formula & system & functional & remark & nuclear quadrupole coupling constant C_Q of ¹⁷O [MHz] & asymmetry parameter of the nuclear quadrupole interaction \\
\hline
amorphous InGaZnO₄ generated with a cooling rate of 3 K/ps & O atom (of a hydroxyl; neighbours Ga at 1.98 Å (which has 5 O), Ga at 2.04 Å (5 O), Zn at 2.40 Å (5 O); H at 0.963 Å; 0.96 Å from the defect) at interstitial H (charge -1; as a hydroxyl; nearest metals Ga at 2.6 Å, Ga at 2.6 Å, Zn at 3.1 Å, Zn at 3.1 Å and Zn at 3.2 Å) & LAK on r²SCAN geometries & such values missed their lab check; a learned potential made the glass; metals trap two of the electrons, and in HSE06 such forms are almost never as stable as charge +1; includes a lasting rearrangement of the glass & -7.85 & 0.47 \\